Simulation summary

Task: estimate the PBEsol+DMFT result for RbMgRhCl6 (11-20) (space group P312, No. 149) (6.2 Å film).
Answer: calculated bandgap 0.56 eV

Q: What does optB86b-vdW give for W(Mo) in TiMoC (space group I41md, No. 109) (1 in 10)?
A: The N(E) within ~0.4 eV of EF is 0.662 states/eV per atom.